| Compound | System | Method | Remark | Result |
|---|---|---|---|---|
| gaseous S(OiPr)2 | name: diisopropoxosulfur | binary-encounter-Bethe (BEB) theory on G0W0 levels//ωB97X-D3(BJ) | this method missed its lab check | maximum total electron ionization cross section σ_max 24.4 Å² |
| (111) surface of β-PbF2 | reaction Pb(PMe3)* + 2 F* → Pb vacancy + PbF2(PMe3)(g) at a top Pb atom (originally bonded to 7 F), 1.35 nm² slab cell | rev-vdW-DF2//r2SCAN+rVV10 | not checked against measurements; the vacancy's form may be peculiar to r2SCAN+rVV10 | etch product desorption energy 3.06 eV |